DFT results

[DFT (r2SCAN)] MnCrP2 (Pmn21): bulk modulus K = 72 GPa
[DFT (r2SCAN)] Pd2MgYAs2 (P63/mmc): average partial charge on yttrium by Bader partitioning = 1.78 e, average partial charge on magnesium by Bader partitioning = 1.64 e, average partial charge on palladium by Bader partitioning = -0.81 e, average partial charge on arsenic by Bader partitioning = -0.90 e